Formula	Space group	System	Method	Remark	Result
alpha-Al₂O₃	R3̄c	substitutional Ca on the Al site complexed with substitutional C on the Al site, charge -1, spin 1/2, about C1 symmetry, nucleus: O with 1 C at 1.35 Å and 2 Al at 1.89 to 2.08 Å, 1.35 Å from the atom with the most spin	HSE06 hybrid DFT	-	a_iso(¹⁷O) -38.9 MHz; ¹⁷O dipolar hyperfine coupling T (A∥ = a_iso + 2T) -12.7 MHz; ¹⁷O quadrupolar coupling constant CQ -8.22 MHz; asymmetry parameter of the electric-field-gradient (EFG) tensor 0.59; spin density integrated over the atom's Voronoi cell 0.065 electrons; s-orbital spin population in the atom's PAW sphere 0.004 electrons
bare β-Ga2O3(010)	-	surface Ga atom (bonded to 3 O, and to N of the adsorbate; 0.1 Å below the adsorbate-free surface's top heavy atom; one of 2 alike) beside intact adsorbed SiMe2(NMe2)2, coverage 0.73 per nm²	r2SCAN+rVV10	the surface is metastable, as it has a lower form; at best metastable, as a reacted form is lower	shortest Ga–O bond 1.77 angstrom; longest Ga–O bond length 1.85 angstrom; Ga(surface)-N(adsorbate) bond distance 2.09 angstrom